We ran DFT (r2SCAN) on B19 MoRh and found that its root-mean-square displacement of molybdenum atoms along a at 298 K is 0.064 angstrom, its root mean square displacement (RMSD) of Mo along the crystallographic b axis at 298 K is 0.058 angstrom, its Mo c-axis RMS displacement at 298 K is 0.055 angstrom, its root-mean-square displacement of rhodium atoms along a at 298 K is 0.057 angstrom, its root mean square displacement (RMSD) of Rh along the crystallographic b axis at 298 K is 0.051 angstrom and its Rh c-axis RMS displacement at 298 K is 0.056 angstrom.
We ran DFT (r2SCAN) on BiGa2S4 in P4/nnc (at 600 K) and found that its grain-interior phonon thermal conductivity parallel to a at 100 nm grain size is 1.1 W/(m·K), its κL along b in a single 100 nm grain is 1.1 W/(m·K) and its grain-interior phonon thermal conductivity parallel to c at 100 nm grain size is 2.6 W/(m·K).